DFT results

interstitial O near the SiO2/Si(001) interface with 1.5% in-plane biaxial tension, 8.3 Å into the Si from interface 1, bonded to 2 Si at charge 0 | TASK (remark: one site in one model; shallow levels aren't counted) | charge state of lowest formation energy over the whole Si band gap: 0.00 e
Si dangling bond (backed by three Si) with added OH near the Al2O3/Si(001) interface, 0.6 Å deep in Si, interface 2, bottom Si(001)/Al2O3 interface | HISS (remark: one site in one model; shallow levels aren't counted; a lower structure may be missing; its depth differs with its charge) | charge state of lowest formation energy over the whole Si band gap: 0.00 e
an O vacancy with added 2 H near the interface of Si4O5N2 on Si(001), 0.6 Å into the amorphous Si4O5N2 from interface 1 | HSE06 (remark: one site in one model; shallow levels aren't counted) | charge state of lowest formation energy over the whole Si band gap: 0.00 e
In on Si's site with added H near the interface of Si3N4 on Si(001), 3.9 Å into the Si from interface 1 | HISS (remark: one site in one model; shallow levels aren't counted) | charge state of lowest formation energy over the whole Si band gap: 0.00 e
interstitial O near the interface of Hf0.5Zr0.5O2/SiO2 on Si(001), 0.3 Å into the amorphous Hf0.5Zr0.5O2 from interface 2, the first interface of SiO2 with Hf0.5Zr0.5O2, bonded to 1 Hf + 1 O + 1 Zr at charge 0, bonded to 1 Si + 1 Zr at charge -2 | HISS (remark: one site in one model; shallow levels aren't counted; the defect moves or rebonds away from this site) | charge state of lowest formation energy over the whole Si band gap: -2 e
interstitial Si near the interface of HfO2/SiO2 on Si(001), 0.4 Å into the amorphous SiO2 from interface 2, the first interface of SiO2 with HfO2, bonded to 3 O + 1 Si at charge +2, bonded to 3 O + 1 Si at charge 0 | r2SCAN (remark: one site in one model; shallow levels aren't counted; includes a wider rearrangement of the stack) | charge state of lowest formation energy over the whole Si band gap: 2 e